Computed values

compound	system	method	remark	result
surface-hydroxylated m-HfO2(-111) (2.3 OH_t and 2.3 OH_br per nm²)	S atom (bonded to 3 F, and to O of the surface) of intact adsorbed SF4, coverage 0.76 per nm²	r²SCAN ΔSCF on r²SCAN+rVV10 geometries	its lab check passed, but had no case like this; partly dissociated, with a bond stretched by over 18%; at best metastable, as a reacted form is lower; less sure, as electrons probably drifted into a level that the hole pulls down; functionals disagree widely	binding energy Eb of the sulfur 2p3/2 level with respect to the vacuum level of the surface without adsorbates (calibrated to one measured line) 175.21 eV
SiO2/Si(001) interface	added S atom (bonded to 2 Si at 2.15 to 2.18 Å with an angle of 89°; 0.7 Å into the amorphous SiO2 from the interface) at a Si dangling bond (backed by three Si, a model of the Pb1 centre) with added S (charge +1; at the interface) in a stack	PBEsol ΔSCF on HSE06 geometries	atoms' shifts narrowly missed their lab check; one small model of the interface	S 2p3/2 BE (vs. Si VBM, calibrated to one measured peak) 161.99 eV